DFT results

Calculations on H interstitial in amorphous In-Ga-O (In:Ga = 3:1) (averaged over O sites with 1 In + 2 Ga neighbours) with DFT (r2SCAN) (remark: a learned potential made the glass; not checked against measurements) yield an energy relative to the average O site (charge +1) of -0.04 eV. Calculations on a Zn atom (bonded to 4 O; 2.63 Å from the defect) at an O vacancy holding one H (charge -1; as H on metal; the missing O was bonded to 2 In and 1 Ga; nearest metals Zn at 1.5 Å, In at 1.9 Å, Zn at 2.1 Å, Zn at 2.6 Å and Ga at 3.0 Å) in InGaZnO4 quenched into the amorphous state at 270 K ps⁻¹ with DFT (r2SCAN) (remark: such values missed their lab check; a learned potential made the glass; metals trap two of the electrons, and in HSE06 such forms are almost never as stable as charge +1; includes a lasting rearrangement of the glass) yield a quadrupole coupling C_Q of ⁶⁷Zn of 35.6 MHz and a field-gradient asymmetry η of 0.43. Calculations on an O atom (in Cl2HHfO; bonded to H and Hf, and to Hf of the surface; accepting an H bond from O) of the adsorbed product of the step O-HfCl3* + H2O → O-HfCl2(OH)* + HCl (earlier: HfCl4 binds at O-H and loses Cl as HCl) on am-HfO2 with a surface OH concentration of 6.7 per nm² (surface coverage 0.84 nm⁻²) with r2SCAN+rVV10 (remark: one small patch, and a learned potential made the glass; the product may have lower forms) yield a bond length O-H of 0.97 Å, a bond length O-Hf of 2.14 Å, a bond length O-Hf (to the surface) of 2.25 Å, a hydrogen-bond length from H to its acceptor (accepted from O) of 2.06 Å and a height above the adsorbate-free surface's top heavy atom of -1.8 Å. Calculations on the dissociation of adsorbed CH3CH2OH into adsorbed CH3CHOH and H on F-precovered Ir(111) (11.6 F atoms per nm²) (1.03 nm² of surface per periodic cell) with harmonic transition-state theory on rev-vdW-DF2 (remark: this method missed its lab check on clean surfaces' barriers; any barrier to entering the layer is left out) yield a log10 of the reaction probability per collision from the gas (300 °C, if the layer doesn't block it) of 0.0.